First-principles data

1. Mg3Pd2Al7 (space group R-3m): r2SCAN formation energy from the elements -0.3 eV per atom
2. In<sub>2</sub>Ag<sub>5</sub>F<sub>12</sub> (space group C2/m, #12): r2SCAN formation energy from the elements -1.8 eV per atom
3. Ga<sub>6</sub>PtY (space group P4/mmm, #123): r2SCAN formation energy from the elements -0.5 eV per atom
4. Al<sub>3</sub>Ga<sub>3</sub>Sc<sub>2</sub> (space group Pmmm, #47): r2SCAN formation energy from the elements -0.5 eV per atom
5. TiTe<sub>5</sub> (space group Cmcm, #63): r²SCAN+rVV10 formation energy from the elements -0.4 eV per atom
6. GdFrSe<sub>2</sub> (space group R-3m, #166): r²SCAN+rVV10 formation energy from the elements -2.0 eV per atom
7. LaZn2Ga4 (space group Cmmm): r2SCAN formation energy from the elements -0.3 eV per atom
8. SnSr<sub>6</sub>Ge<sub>2</sub> (space group Immm, #71): r2SCAN formation energy from the elements -0.6 eV per atom
9. Co<sub>3</sub>Th<sub>3</sub>Sb<sub>4</sub> (space group I-43d, #220): r2SCAN formation energy from the elements -0.7 eV per atom
10. V3WRu2 (space group Cmmm): r2SCAN formation energy from the elements -0.3 eV per atom
11. InAuTi<sub>4</sub> (space group Cmmm, #65): r2SCAN formation energy from the elements -0.3 eV per atom
12. HfNd<sub>2</sub>Rb<sub>2</sub>S<sub>6</sub> (space group C2/m, #12): r²SCAN+rVV10 formation energy from the elements -2.0 eV per atom
13. BeRbCsI<sub>4</sub> (space group P2<sub>1</sub>/m, #11): r²SCAN+rVV10 formation energy from the elements -1.3 eV per atom
14. Ga<sub>2</sub>IrCoFe<sub>2</sub>Ti<sub>2</sub> (space group P-4m2, #115): r2SCAN formation energy from the elements -0.5 eV per atom
15. C<sub>6</sub>H<sub>8</sub>FeN<sub>4</sub>O<sub>3</sub> (space group P-1, #2): r²SCAN+rVV10 formation energy from the elements -0.2 eV per atom
16. MnRaO<sub>3</sub> (space group P6<sub>3</sub>/mmc, #194): r²SCAN+U formation energy from the elements -2.5 eV per atom